Cd2YSi2 (I4/mmm) was studied in MS1, where its formation enthalpy equals -0.1 eV atom⁻¹.